Compound  Symmetry  Functional  Elastic shear modulus [GPa]  Elastic modulus (E) [GPa]
Mo<sub>2</sub>O<sub>3</sub>  #167  r2SCAN+U  59  161
orthorhombic Hf2CeSrO7  Imma  r2SCAN  93  236